First-principles data

VGeSi (P4mm) by MACE-MPA-0 (machine-learned potential) -> wavenumber of the lowest-lying optical phonon at the Brillouin zone centre (negative if imaginary) 81.37 cm-1
WMoS2Se2 (P3m1), +2% biaxial strain in the (0001) plane, other dimensions held by PBE+D3(BJ) -> wavenumber of the lowest-lying optical phonon at the Brillouin zone centre (negative if imaginary) 17.21 cm-1